Calculated properties

YIr3 [C2/m], neutral H interstitial, 36-atom cell, Y-rich by vdW-DF-cx (remark: doubtful: it includes the strain energy of another functional's geometry) → formation energy 0.18 eV
Cu4CaP2 [#136] by SOGGA (remark: doubtful: it includes the strain energy of another functional's geometry) → ΔHf -0.49 eV atom⁻¹